DFT results

La3Ni3Ge2 (Cmcm), (110) surface, 7.8 Å film by HSE06 → calculated band gap 0.00 eV
SiAsS (P-1), nanosheet, 2L by HSE06+D3 → calculated band gap 2.23 eV
La2Pd6B (P-3m1), neutral Pd-on-La antisite, 27-atom cell, from the pure elements by vdW-DF-cx (remark: doubtful: it includes the strain energy of another functional's geometry) → formation energy 3.08 eV
LaCoBN (P4/nmm), (100) surface, 16.6 Å film by HSE06 → calculated band gap 0.00 eV
RbCdZrF7 (Cmcm), K substituting for Rb, 1 in 4 by vdW-DF2 → calculated widest gap near the Fermi level 5.220 eV, calculated gap between filled and empty levels 5.220 eV
L12 Ni3Si, As incorporated on the Ni sublattice, 1 out of 24 by r2SCAN+rVV10 → substitution energy 1.87 eV
NbWMo3 (I4mm), (110) surface, 4.5 Å film by PBEsol → work function 4.50 eV
CaTi3Bi4 (Fmmm), W incorporated on the Ca sublattice, 1 out of 4 by HSE12 → density of states within about 0.4 eV of the Fermi level 0.305 states/eV per atom
CuO (Fm-3m) by PBEsol+DMFT → largest lasting moment of a d shell in the paramagnet 0.923 μB, largest instantaneous moment of a d shell 0.963 μB
MgPt2Al (P4/mmm), neutral Pt on the Al site, 32-atom supercell by r²SCAN → density of states within about 0.4 eV of the Fermi level 0.246 states/eV per atom
RbAlSe2 (Ama2) by PET-MAD-S 1.6 (machine-learned potential) → volume 36.0 Å³ per atom
NaCuZr2F11 (P-1) by HSE06 → calculated gap between filled and empty levels 5.097 eV, largest spin moment on one atom 0.850 μB
A15 Mo3Al (Pm-3n), Cr substituting for Al, 1 in 8 by PET-OMat-S (machine-learned potential) → substitution energy 1.07 eV
Al4NAs3 (C2), neutral As vacancy (site 2 of 2), 48-atom supercell by HSE06 → density of states within about 0.4 eV of the Fermi level 0.128 states/eV per atom
(11-20)-oriented Nb4B2SnS surface (P-6m2), 8.2-Å-thick slab by r²SCAN → surface energy 2.50 J/m²
(10-10)-oriented Y2ZrRh3 surface (P-3m1), 16.3-Å-thick slab by r2SCAN+SOC → work function 2.92 eV